Calculated properties

PBEsol+SOC predicts that the (111) face of ThS<sub>2</sub> (thorium(IV) sulfide) in #225 (11.4 Å thick) has a calculated energy gap of 2.53 eV.